Calculations on the gas-phase ligand exchange Ru(CH3)Cp(CO)2 + AlCl3 → Ru(CH3)Cl(CO)2 + AlCpCl2 with transition-state theory with Eckart tunneling on PW6B95-D3(BJ)//ωB97X-D3(BJ) (remark: not checked against measurements; in ωB97M-V at 300 °C it's limited by the products' separation, so only an upper bound; a lower saddle may exist) yield a log10 of the rate constant in cm³ molecule⁻¹ s⁻¹ (100 °C, high-pressure limit) of -29.0, a log10 of the rate constant in cm³ molecule⁻¹ s⁻¹ (200 °C, high-pressure limit) of -24.4, a log10 of the rate constant in cm³ molecule⁻¹ s⁻¹ (300 °C, high-pressure limit) of -21.4 and a log10 of the rate constant in cm³ molecule⁻¹ s⁻¹ (400 °C, high-pressure limit) of -19.4.
Calculations on the gas-phase protolysis WH2Cp2 + CH3CH2OH → WH2(CH3CH2O)Cp + CpH with transition-state theory with Eckart tunneling on PW6B95-D3(BJ)//ωB97X-D3(BJ) (remark: the same calculation in ωB97M-V missed its lab check on rates; part of the path wasn't followed, so the barrier may be higher) yield a log10 of the rate constant in cm³ molecule⁻¹ s⁻¹ (100 °C, high-pressure limit) of -36.4, a log10 of the rate constant in cm³ molecule⁻¹ s⁻¹ (200 °C, high-pressure limit) of -32.0, a log10 of the rate constant in cm³ molecule⁻¹ s⁻¹ (300 °C, high-pressure limit) of -29.1 and a log10 of the rate constant in cm³ molecule⁻¹ s⁻¹ (400 °C, high-pressure limit) of -27.0.
With transition-state theory with Eckart tunneling on PW6B95-D3(BJ)//ωB97X-D3(BJ), we obtain for the gas-phase protolysis Ir(acac)(CO)2 + (CH3)2NNH2 → Ir(CH3N(CH3)NH)(CO)2 + Hacac (Hacac: acetylacetone (enol), acac: acetylacetonate) (remark: the same calculation in ωB97M-V missed its lab check on rates) a log10 of the rate constant in cm³ molecule⁻¹ s⁻¹ (100 °C, high-pressure limit) of -25.0, a log10 of the rate constant in cm³ molecule⁻¹ s⁻¹ (200 °C, high-pressure limit) of -23.0, a log10 of the rate constant in cm³ molecule⁻¹ s⁻¹ (300 °C, high-pressure limit) of -21.8 and a log10 of the rate constant in cm³ molecule⁻¹ s⁻¹ (400 °C, high-pressure limit) of -20.8.
With transition-state theory with Eckart tunneling on PW6B95-D3(BJ)//ωB97X-D3(BJ), we obtain for gas-phase Ti(CH3CH(CH3)O)4 + N2H4 → Ti(CH3CH(CH3)O)3(NH2NH) + CH3CH(CH3)OH (remark: the same calculation in ωB97M-V missed its lab check on rates) a log10 of the rate constant in cm³ molecule⁻¹ s⁻¹ (100 °C, high-pressure limit) of -21.5, a log10 of the rate constant in cm³ molecule⁻¹ s⁻¹ (200 °C, high-pressure limit) of -20.2, a log10 of the rate constant in cm³ molecule⁻¹ s⁻¹ (300 °C, high-pressure limit) of -19.3 and a log10 of the rate constant in cm³ molecule⁻¹ s⁻¹ (400 °C, high-pressure limit) of -18.7.
With transition-state theory with Eckart tunneling on PBE0-D3(BJ)//ωB97X-D3(BJ), we obtain for the metathesis reaction Ga(CH3)3 + BBr3 → Ga(CH3)2Br + BBr2CH3 in the gas phase (remark: not checked against measurements) a log10 of the rate constant in cm³ molecule⁻¹ s⁻¹ (100 °C, high-pressure limit) of -17.7, a log10 of the rate constant in cm³ molecule⁻¹ s⁻¹ (200 °C, high-pressure limit) of -17.1, a log10 of the rate constant in cm³ molecule⁻¹ s⁻¹ (300 °C, high-pressure limit) of -16.7 and a log10 of the rate constant in cm³ molecule⁻¹ s⁻¹ (400 °C, high-pressure limit) of -16.3.
With transition-state theory with Eckart tunneling on ωB97M-V//ωB97X-D3(BJ), we obtain for the metathesis reaction GeH3CH3 + Al(CH3)3 → GeH2(CH3)2 + AlH(CH3)2 in the gas phase (remark: not checked against measurements) a log10 of the rate constant in cm³ molecule⁻¹ s⁻¹ (100 °C, high-pressure limit) of -29.9, a log10 of the rate constant in cm³ molecule⁻¹ s⁻¹ (200 °C, high-pressure limit) of -26.6, a log10 of the rate constant in cm³ molecule⁻¹ s⁻¹ (300 °C, high-pressure limit) of -24.5 and a log10 of the rate constant in cm³ molecule⁻¹ s⁻¹ (400 °C, high-pressure limit) of -22.9.
With transition-state theory with Eckart tunneling on ωB97M-V//ωB97X-D3(BJ), we obtain for the gas-phase abstraction Hf(CH3O)4 + O → Hf(CH3O)3(HCHO) + OH (remark: not checked against measurements; overstated, as the saddle lies below the reactants) a log10 of the rate constant in cm³ molecule⁻¹ s⁻¹ (100 °C, high-pressure limit) of -10.0, a log10 of the rate constant in cm³ molecule⁻¹ s⁻¹ (200 °C, high-pressure limit) of -10.2, a log10 of the rate constant in cm³ molecule⁻¹ s⁻¹ (300 °C, high-pressure limit) of -10.3 and a log10 of the rate constant in cm³ molecule⁻¹ s⁻¹ (400 °C, high-pressure limit) of -10.4.
Calculations on the gas-phase reaction between Nb(CH3)3Cl2 and OH yielding Nb(CH2)(CH3)2Cl2 and H2O by abstraction with transition-state theory with Eckart tunneling on CCSD(T)//ωB97X-D3(BJ) (remark: not checked against measurements; its basis overbinds saddles with such heavy atoms, so the barrier is probably too low) yield a log10 of the rate constant in cm³ molecule⁻¹ s⁻¹ (100 °C, high-pressure limit) of -12.6, a log10 of the rate constant in cm³ molecule⁻¹ s⁻¹ (200 °C, high-pressure limit) of -12.5, a log10 of the rate constant in cm³ molecule⁻¹ s⁻¹ (300 °C, high-pressure limit) of -12.4 and a log10 of the rate constant in cm³ molecule⁻¹ s⁻¹ (400 °C, high-pressure limit) of -12.3.
Calculations on the protonolysis reaction B(CH3)2(OH)(g) + H2O(g) → B(CH3)(OH)2(g) + CH4(g) with transition-state theory with Eckart tunneling on CCSD(T)//ωB97X-D3(BJ) (remark: the same calculation in ωB97M-V missed its lab check on rates) yield a log10 of the rate constant in cm³ molecule⁻¹ s⁻¹ (100 °C, high-pressure limit) of -31.8, a log10 of the rate constant in cm³ molecule⁻¹ s⁻¹ (200 °C, high-pressure limit) of -28.0, a log10 of the rate constant in cm³ molecule⁻¹ s⁻¹ (300 °C, high-pressure limit) of -25.5 and a log10 of the rate constant in cm³ molecule⁻¹ s⁻¹ (400 °C, high-pressure limit) of -23.6.
Calculations on the metathesis reaction W(CH3)6 + Si2H6 → WH(CH3)5 + CH3SiH2SiH3 in the gas phase with transition-state theory with Eckart tunneling on ωB97M-V//ωB97X-D3(BJ) (remark: not checked against measurements) yield a log10 of the rate constant in cm³ molecule⁻¹ s⁻¹ (100 °C, high-pressure limit) of -24.7, a log10 of the rate constant in cm³ molecule⁻¹ s⁻¹ (200 °C, high-pressure limit) of -22.9, a log10 of the rate constant in cm³ molecule⁻¹ s⁻¹ (300 °C, high-pressure limit) of -21.7 and a log10 of the rate constant in cm³ molecule⁻¹ s⁻¹ (400 °C, high-pressure limit) of -20.8.
Calculations on the protonolysis reaction Nb(NH2)Cl4(g) + NH3(g) → Nb(NH2)2Cl3(g) + HCl(g) with transition-state theory with Eckart tunneling on PBE0-D3(BJ)//ωB97X-D3(BJ) (remark: the same calculation in ωB97M-V missed its lab check on rates; a lower saddle may exist) yield a log10 of the rate constant in cm³ molecule⁻¹ s⁻¹ (100 °C, high-pressure limit) of -20.3, a log10 of the rate constant in cm³ molecule⁻¹ s⁻¹ (200 °C, high-pressure limit) of -18.8, a log10 of the rate constant in cm³ molecule⁻¹ s⁻¹ (300 °C, high-pressure limit) of -17.8 and a log10 of the rate constant in cm³ molecule⁻¹ s⁻¹ (400 °C, high-pressure limit) of -17.1.
With transition-state theory with Eckart tunneling on ωB97M-V//ωB97X-D3(BJ), we obtain for the metathesis reaction Al(CH3)2Cl + TiCl4 → Al(CH3)Cl2 + Ti(CH3)Cl3 in the gas phase (remark: not checked against measurements; part of the path wasn't followed, so the barrier may be higher; overstated, as the saddle lies below the reactants) a log10 of the rate constant in cm³ molecule⁻¹ s⁻¹ (100 °C, high-pressure limit) of -14.1, a log10 of the rate constant in cm³ molecule⁻¹ s⁻¹ (200 °C, high-pressure limit) of -14.2, a log10 of the rate constant in cm³ molecule⁻¹ s⁻¹ (300 °C, high-pressure limit) of -14.3 and a log10 of the rate constant in cm³ molecule⁻¹ s⁻¹ (400 °C, high-pressure limit) of -14.3.